| Compound | Space group | Case | Method | Remark | Result |
|---|---|---|---|---|---|
| HfZrO4 | Pc, #7 | C–F defect pair (C_O–F_O), polar orthorhombic phase, Hf and Zr in alternate (001) planes, charge 0, spin 1/2, on the O site with 1 Hf and 2 Zr at a mean 2.11 Å and the O site with 2 Hf and 2 Zr at a mean 2.19 Å, about C1 symmetry, nucleus: C with 2 Hf at 2.15 to 2.26 Å and 2 Zr at 2.20 to 2.22 Å, part of the defect and with the most spin | DFT-HSE06 | this charge is never the stable one | smallest-magnitude principal value of the ¹³C hyperfine tensor -28.0 MHz; A(¹³C) principal value (second largest in magnitude) -29.2 MHz; largest-magnitude principal component of the carbon-13 HFC tensor 146 MHz; core polarisation term of the ¹³C isotropic HFCC -67.9 MHz |
| non-crystalline WO3 | - | reaction W-O + H2S → W-SH + H-O of one molecule with one W-O bond, at one 1.94 Å bond picked for a low transition state, with the attacked W bonded to 5 O, and the leaving O to 2 W at an angle of 105° to the bond | r²SCAN+rVV10 | a learned potential made the glass; its cells are open ones, with large voids; the attacked bond doesn't fully break | calculated Γ-point band gap of the cell at the transition state 2.28 eV; calculated Γ-point band gap of the product supercell 1.65 eV |
| monoclinic HfO2 | P21/c, #14 | Nb–Si defect pair (Nb_Hf–Si_Hf), charge -1, spin 1, about C1 symmetry, nucleus: Hf with 7 O at 2.04 to 2.26 Å, 3.57 Å from the atom with the most spin | PBEsol on HSE06 geometries | - | Voronoi atomic spin population ρ 0.008 electrons |
| monoclinic HfO2(001) film on an amorphous SiO2 substrate | - | Hf atom (bonded to 4 O at 1.95 to 2.24 Å and 1 Hf at 3.16 Å; 1.7 Å from the defect's centre; 1.0 Å into the monoclinic HfO2 from the interface) at an O vacancy (charge -1; spin moment 1 μB; 0.8 Å into the monoclinic HfO2 from the interface) in a stack | PBEsol ΔSCF on HSE06 geometries | atoms' shifts narrowly missed their lab check; one small model of the interface; the frozen core made Hf's shifts 21% too large in test molecules | Hf 4f binding energy shift due to initial-state effects, taking as reference the mean line inside the defect-free monoclinic HfO2 layer -0.82 eV |
| amorphous oxide of In and Zn in the atomic ratio 1:2 | - | O atom (bonded to 2 In and 2 Zn at 1.96 to 2.16 Å), defect-free, quenched sample 3 | DFT-r2SCAN | such values missed their lab check; a learned potential made the glass | NQCC C_Q for ¹⁷O 1.79 MHz; electric field gradient asymmetry parameter 0.51 |
| interstitial carbon near the 4H-SiC(11-20)/SiO2 interface | - | 2.5 Å into the amorphous SiO2 from interface 2, bonded to 2 O + 1 Si at charge +2, bonded to 2 O + 1 Si at charge -2 | DFT-HSE06 | one site in one model; one charge is only metastable; includes a wider rearrangement of the stack; its rebonding leaves an atom further out short of a bond; the defect moves or rebonds away from this site; not converged with the cell's size; this method missed its lab check | E(+2/+1) − EV in terms of the 4H-SiC valence band edge -0.29 eV; +2/+1 charge-transition level with respect to the 4H-SiC CBM, positive below it 3.42 eV; Et − Ev (+2/+1), a-SiO2 1.87 eV; E_CBM(a-SiO2) − ε(+2/+1) 5.60 eV |
| α-Ga2O3 | R-3c, #167 | vanadium incorporated on the Ga sublattice | DD-RSH-CAM | - | minimum V–O interatomic distance in charge state -1 2.08 angstrom; displacement of V from the lattice site in charge state -1 0.04 angstrom |
| TiAlN2 | I41/amd, #141 | S hopping between interstitial positions, at rest S takes a site of N and pushes that atom out, at the highest saddle for diffusion within the (001) plane, S next to 1 N and 1 Al, host N displaced off the lattice sites | DFT-r2SCAN | - | S vibrational energy ħω (lowest of three modes, frozen host lattice) 48 meV; S vibrational energy ħω (middle of three modes, frozen host lattice) 54 meV; highest vibrational mode energy ħω of S (host atoms fixed) 66 meV |
| β-Si3N4 | P63/m | Hf on Si's site next to Hf on Si's site, charge -2, atom: N with 1 Si at 1.63 Å and 2 Hf at 1.99 to 2.00 Å, 2.0 Å from the defect | HSE06 ΔSCF on r²SCAN geometries | such values missed their lab check | N 1s XPS chemical shift vs. the equivalent site in the defect-free crystal -2.95 eV; N 1s core-level shift with respect to the site-averaged pristine bulk value -2.85 eV |
| the first intermediate in the aqueous cleavage of the Si-Ge bond of SiH2(OH)-GeH3 (a cluster model of SiGe) by HF2⁻ with NH4⁺ | - | 3 further explicit waters, etchant at 1 mol/L, its parts already together, associative path; at this point: adduct | B3LYP-D4/C-PCM | - | r(Si–Ge_leaving) 2.390 angstrom; new Si–F bond length 2.048 angstrom; angle between the newly formed bond and the leaving-group bond 84 ° |
| single Si vacancy in the near-interface region of Si3N4 on (111)-oriented Si | - | 1.7 Å into the Si from interface 1, at a site bonded to 4 Si, Fermi level at the VBM of Si, against Si | HISS | one site in one model; the defect moves or rebonds away from this site; not checked against measurements | E_form(q = +2) 2.63 eV; E_form(q = +1) 2.86 eV; E_form(q = 0) 2.35 eV |
| perovskite BaTiO3 doped with La and K on the Ba site (1 and 1 per 8 formula units, respectively) | - | lowest arrangement found, stress-free, space group Cm, pseudocubic axes a ≤ b ≤ c | DFT-PBEsol | not checked against measurements; the cell is polar, so this may be a frozen ferroelectric's response; includes local shifts around the defects | polarization P from ionic displacements and formal charges 21.4 μC/cm2 |
| (CH3)2NNH2* → CH3N(CH2)NH2* + H* step on the (0001) facet of Ru precovered with 0.6 p-cymene per nm² | - | 1.59 nm² cell, cymene: p-cymene | harmonic transition-state theory on RPBE//rev-vdW-DF2 | may be too fast, as any rise to the separated fragments isn't counted | log10 of the rate constant of the forward reaction in s⁻¹ at 200 °C 6.6; log10 of the rate constant of the forward reaction in s⁻¹ at 300 °C 7.7; log10 of the rate constant of the forward reaction in s⁻¹ at 400 °C 8.4 |
| the reaction Hf(CH2)(CH3)* → Hf(CH3)* + CH2* on Hf/N-terminated HfN(100) | - | - | harmonic transition-state theory on optB88-vdW//rev-vdW-DF2 | the same calculation in rev-vdW-DF2 missed its lab check on barriers | log10 of the rate constant of the forward reaction in s⁻¹ at 200 °C -4.6; log10 of the rate constant of the forward reaction in s⁻¹ at 300 °C -1.7; log10 of the rate constant of the forward reaction in s⁻¹ at 400 °C 0.4; log10 of the reverse rate constant in s⁻¹ at 300 °C, per site at unit coverages 12.0 |
| wurtzite AlN | P63mc, #186 | Zr–vacancy defect pair (Zr_Al–V_N), charge 0, spin 1, about Cs symmetry, nucleus: Zr with 4 N at 2.10 to 2.86 Å, part of the defect and with the most spin | r²SCAN on HSE06 geometries | not checked against measurements | quadrupolar coupling constant of ⁹¹Zr 19.7 MHz |
| rhombohedral perovskite LaAlO3 | - | La-site vacancy (V_La), net spin 4 μB at charge +1 and 3 μB at charge 0 | DFT-HSE06 | the spin is unsure; such values missed their lab check | effective phonon energy at charge +1, +1/0 configuration coordinate 23 meV; E(q = 0, Req of q = +1) − E(q = 0, Req of q = 0) 0.99 eV; HR factor, q = 0, starting at the q = +1 geometry 28; effective phonon energy at charge 0, +1/0 configuration coordinate 28 meV; spectral width of the emission at T = 0 K (e⁻ capture, initial q = +1) 0.44 eV |